DFT results

PtPd$_3$Ge$_2$Si$_2$ (No. 6) | r²SCAN | distance from silicon to the closest atom in its first coordination shell: 2.406 Å | distance from silicon to the furthest atom in its first coordination sphere: 2.909 Å
WMoC2 (Pmm2), +3.38% shear strain between [100] and [010] | GGA-PBEsol | density of states within about 0.2 eV of the Fermi energy: 0.190 states/eV per atom | mean Fermi velocity ⟨v$_F$⟩: 5.051 10⁵ m/s | strain-induced change in total energy: 10.93 meV atom⁻¹ | shear stress: 10.05 GPa